When the reaction Al(CH3CH(CH2)CH3)3* → Al(CH3CH(CH2)CH3)2* + CH3CH(CH2)CH3* on Al-terminated θ-CuAl2(001) precovered with 1.1 acac per nm² (1.83 nm² cell, acac: acetylacetonate) is calculated with harmonic transition-state theory on r2SCAN+rVV10//rev-vdW-DF2 (remark: the same calculation in rev-vdW-DF2 missed its lab check on clean surfaces' barriers; the surface itself rearranges; the barrier may be too high, as the path starts above the reactants' lowest state; the layer rearranges into a higher form than its reference, and a lower one may exist; may be too fast, as any rise to the separated fragments isn't counted), the log10 of the forward rate constant in s⁻¹ (200 °C) is 5.8, the log10 of the forward rate constant in s⁻¹ (300 °C) is 6.9 and the log10 of the forward rate constant in s⁻¹ (400 °C) is 7.7.